DFT results

With r2SCAN, we obtain for MgHgSi<sub>2</sub>As<sub>4</sub> (I-4) an average volume per atom of 23.7 A^3/atom. Calculations on Y<sub>3</sub>PtNi<sub>2</sub> (P4/mmm) with HSE06 yield a heat of formation of -0.69 eV atom⁻¹.